First-principles data

crystal, symmetry, case, functional, remark, net μ_spin per cell [Bohr magnetons], maximum site-projected spin moment [Bohr magnetons]
monoclinic InVO4, No. 12, "Nb-on-In substitution (site 2 of 2), 1 out of 4", DFT-PBEsol, -, 2, 0.383
rhombohedral KNbO3, No. 160, "Ga-on-Nb substitution, 1 out of 9", DFT (LDA), "doubtful: the moment doesn't fit the electron count, so bands are partly filled on this k-mesh", 1.838, 0.081
CsScS2, R-3m, "neutral Sc interstitial, 28-atom cell", DFT-PBEsol, "doubtful: the moment doesn't fit the electron count, so bands are partly filled on this k-mesh", 1.222, 0.245
KNaTeBr6, No. 149, "neutral Br interstitial, supercell size: 27 atoms", r2SCAN+D3(BJ), -, 1, 0.491